{"formula": "diamond cubic elemental silicon", "case": "nearest-neighbor Al(Si)–C(i) pair, M_tot = 1 μ_B at q = 0, M_tot = 0 μ_B at q = -1, metastable state at q = -1", "xc": "DD-r²SCAN", "generalised configuration coordinate offset ΔQ between the 0 and -1 charge states [amu^½ Å]": 0.84, "largest shift in atomic position between the relaxed 0 and -1 charge states [Å]": 0.08}
{"formula": "hydroxylated m-HfO2(001) slab with 7.6 bridge-bonded OH per nm² of surface", "case": "surface O atom (bonded to 2 Hf; accepting an H bond from N; 0.8 Å below the adsorbate-free surface's top heavy atom) beside reacted Sn(NMe2)4 (turned into C8H25N4Sn (with H from the slab, on Hf and O)), surface concentration Γ = 0.95 nm⁻²", "xc": "r²SCAN ΔSCF on r²SCAN+rVV10 geometries", "remark": "its lab check passed, but had no case like this; other products may be lower", "O 1s core ionization energy (relative to the vacuum level of the surface with no adsorbate, calibrated using one experimental peak) [eV]": 534.48, "ΔBE(O 1s) vs. the substrate peak [eV]": -0.82, "ΔBE_initial(O 1s) vs. substrate peak [eV]": -0.81, "final-state contribution to the O 1s core-level shift relative to the substrate peak [eV]": -0.01}
{"formula": "symmetric Σ7 (321)[-111] tilt grain boundary in RuAl (CsCl structure) decorated with Co on Ru sites", "case": "1.0 solutes per nm² of boundary", "xc": "DFT (r2SCAN)", "minimum Co-Al distance [Å]": 2.45, "minimum Co-Ru distance [Å]": 2.58, "Bader charge of the Co solute [e]": -1.30, "solute-induced expansion normal to the boundary (relative to the clean boundary) [Å]": -0.04}
{"formula": "amorphous ternary oxide containing gallium and zinc in a mole ratio of 1 to 2", "case": "O atom (bonded to 4 Zn at 1.85 to 2.48 Å), defect-free, melt-quenched sample 4", "xc": "HSE06 on r²SCAN geometries", "remark": "such values missed their lab check; a learned potential made the glass", "¹⁷O quadrupole coupling constant (C_Q) [MHz]": 3.31}
{"formula": "fluorinated β-Ga2O3(010), with 11.6 F per nm²", "case": "ligand transfer F* + TiBr4 → Br* + TiFBr3, which hands Br to a top Ga atom (originally bonded to 3 F and 2 O), 1.37 nm² cell", "xc": "r²SCAN+rVV10", "remark": "the surface is metastable, as it has a lower form", "ZPVE correction to the activation barrier from the adsorbed state [eV]": 0.01, "zero-point energy correction to the transition-state energy, relative to the separated reactants [eV]": 0.03, "zero-point energy contribution to the adsorption energy prior to reaction [eV]": 0.02, "ZPE correction to the reaction energy (separated reactants → separated products) [eV]": 0.01}
{"formula": "amorphous In-Ga-Zn oxide (In:Ga:Zn = 2:3:1)", "case": "O atom (neighbours Ga at 1.84 Å (which has 4 O), Zn at 1.90 Å (4 O), In at 2.05 Å (3 O); 2.58 Å from the defect) at an O vacancy holding one H (charge -1; as H on metal; the missing O was bonded to 3 In; nearest metals In at 1.8 Å, In at 2.3 Å, In at 2.5 Å, Zn at 2.9 Å and Ga at 3.0 Å)", "xc": "LAK on r²SCAN geometries", "remark": "such values missed their lab check; a learned potential made the glass; metals trap two of the electrons, and in HSE06 such forms are almost never as stable as charge +1", "¹⁷O quadrupole coupling constant (C_Q) [MHz]": 4.20, "electric-field-gradient (EFG) asymmetry η": 0.49}
{"formula": "interstitially incorporated Zn in amorphous SrTiO3", "case": "q = +2, ensemble mean over amorphous models, lowest-energy site in each", "xc": "DFT (r2SCAN)", "remark": "a learned potential made the glass", "Bader charge of Zn [e]": 1.27, "total magnetic moment [μ_B]": 0.0}
{"formula": "bare W(110)", "case": "C atom (bonded to 2 H, N and C; one of 2 alike) of intact adsorbed SiMe3(NEt2), coverage 0.88 per nm²", "xc": "RPBE ΔSCF on r²SCAN+rVV10 geometries", "remark": "not checked against measurements", "core-level C 1s binding-energy shift (relative to C bonded to 2 H, N and C in gaseous SiMe3(NEt2), after adding the adsorbate-free surface's work function) [eV]": -0.50}
{"formula": "amorphous ternary oxide containing indium and gallium in a mole ratio of 1 to 5", "case": "Ga atom (bonded to 5 O; 3.56 Å from the defect) at an O vacancy holding one H (charge -1; as H on metal; the missing O was bonded to 4 Ga; nearest metals Ga at 1.4 Å, Ga at 1.8 Å, Ga at 2.3 Å, Ga at 2.5 Å and Ga at 3.3 Å)", "xc": "DFT (r2SCAN)", "remark": "not checked against measurements; a learned potential made the glass; it may ionize in a larger cell; metals trap two of the electrons, and in HSE06 such forms are almost never as stable as charge +1; without the cell's charged background, about 0.2 eV higher per unit of positive charge; with the core hole its sign may differ", "initial-state contribution to the Ga 1s binding energy shift from the average over Ga atoms in the defect-free film [eV]": -0.48, "change in the atom's initial-state Ga 1s binding energy on introducing the defect [eV]": -0.24}
{"formula": "short-circuited WSi2/o-Hf0.5Zr0.5O2/WSi2 heterostructure (polar Pca2_1 phase, Si-terminated electrodes, all layers (001)-oriented)", "case": "8 cation planes thick, ordered alloy, tetragonal WSi2 strained to fit the film, abrupt single-domain model, polarization counted from cubic fluorite", "xc": "PBEsol on r²SCAN+rVV10 geometries", "remark": "the same calculation in HSE06 missed its lab check", "φBn at the interface where P points from the film into the electrode [eV]": 2.03}
{"formula": "atomic fluorine adsorbed on suspended monolayer 2H-MoS2 subjected to 2% equibiaxial tension", "xc": "rev-vdW-DF2", "remark": "not checked against measurements", "binding energy of the free neutral atom to the sheet (positive if bound) [eV]": 1.76}
{"formula": "amorphous InGaZnO4", "case": "metal atom (of those within 4 Å) whose 1s level changes most at interstitial H (charge +1)", "xc": "LAK ΔSCF on r²SCAN geometries", "remark": "not checked against measurements; a learned potential made the glass; some sites aren't minima in HSE06; some sites include a lasting rearrangement of the glass", "Zn 2p ΔBE spread (1σ over the 27 selected sites that are Zn) [eV]": 0.33}
{"formula": "wurtzite GaN", "sg": "P63mc", "case": "Zn on Ga's site next to Zn on Ga's site, charge 0, spin 1, about Cs symmetry, nucleus: Ga with 4 N at 1.93 to 1.95 Å, 1.93 Å from the atom with the most spin", "xc": "DD-PBE0 on HSE06 geometries", "remark": "probably depends on the cell's size; the sign means little, as η is near 1", "CQ(⁶⁹Ga) [MHz]": 3.29}
{"formula": "zircon-type ZrSiO4", "case": "nearest-neighbor Vac(O)–H(i) pair, charge -3, C1 symmetry, local vibrational mode: the highest of 3, mainly a stretch of Zr-H", "xc": "HSE06 at r²SCAN's lattice", "wave number within the harmonic approximation [cm-1]": 1676}
{"formula": "Ta2N (tantalum heminitride)", "sg": "P-3m1", "xc": "PBEsol + non-self-consistent spin-orbit coupling on rescaled r²SCAN geometries", "remark": "not checked against measurements", "bulk Sharvin conductance per unit area in the [11-2-3] direction at 300 K [×10¹⁵ S/m²]": 0.804}
{"formula": "HfF4(100) surface with one added formula unit of HfF4", "case": "reaction HfH* + F* + H2(g) → HfH2* + HF(g) at the added Hf atom (originally bonded to 6 F), A = 1.52 nm² per surface cell", "xc": "HSE06-D3(BJ)//r²SCAN+rVV10", "remark": "not checked against measurements", "reaction energy of the ligand's uptake [eV]": 1.95}